Compound; Symmetry; Method; Remark; Energy relative to the Pnc2 order [meV/atom]
triclinic ZnMnF4; P-1; r²SCAN+rVV10; "not the ground state; doubtful: it includes the strain energy of another functional's geometry"; 1.093